{"formula": "GaTiTaO6", "sg": "P42nm", "xc": "an independent-particle absorption spectrum (r2SCAN, shifted to HSE06's gap)", "calculated blueshift of the optical absorption onset from the electronic band gap [eV]": 0.84, "refractive-index anisotropy at 589 nm": 0.136, "index of refraction at 589 nm": 2.28}